Calculated properties

Within PET-MAD, harmonic, on a structure that the potential relaxed and DFT didn't, K3Pb5ThF17 (space group Pm) (element: F) is found to have a mean force constant of F by a learned potential of 61 N/m.